Computed values

rubidium lead vanadium bromide (RbPbVBr$_{6}$) (C2, monoclinic) by r2SCAN+U+rVV10 -> theoretical energy band gap 1.1 eV
KY(CO3)2 (C2/c) by r2SCAN meta-GGA -> mean Bader atomic volume of potassium 19.2 Å3, mean Bader atomic volume of yttrium 12.1 Å3, mean Bader atomic volume of carbon 3.1 Å3, mean Bader atomic volume of oxygen 15.4 Å3
intermetallic MnCo$_{2}$ (P-3m1, trigonal) by r2SCAN meta-GGA -> modulus of rigidity 84.0 GPa, elastic modulus (E) 215 GPa, negative ratio of transverse to axial strain 0.28, crystal density 8.08 g/cc, bulk modulus (K) 162 GPa, elastic anisotropy (universal index) 1.9
Ba2CaBiO6 (Fm-3m) by r2SCAN meta-GGA -> magnetic moment on the oxygen atom 0.17 Bohr magnetons
lanthanum cobalt indium germanide (La$_{3}$CoIn$_{3}$Ge$_{2}$) (P-62m, hexagonal) by r2SCAN meta-GGA -> normalized volume derivative of the magnetic moment, (V/M)(dM/dV) 1.77, bulk modulus (K) 68.6 GPa
nickel copper carbide (Ni$_{3}$CuC) (Pm-3m, cubic) by r2SCAN meta-GGA -> nearest-neighbour Ni–C distance 1.86 Å, nearest-neighbour Ni–Cu distance 2.62 Å
HgMnBr3 (C2/m) by r2SCAN+U+rVV10 -> nearest-neighbour Hg–Br distance 2.58 Å, nearest-neighbour spacing d(Hg–Hg) 2.58 Å, nearest-neighbour Mn–Br distance 2.63 Å
BeInVF6 (P1) by r2SCAN+U+rVV10 -> intralayer hole effective mass 5.7 m_0, DOS effective mass m*$_{DOS}$ (holes) 6.3 m_0, N$_{V}$ (300 K) 4e+20 per cm³, energy offset ΔE to the next same-spin valence band 0.09 eV, separation of the valence-band edges of the two spin channels 0.27 eV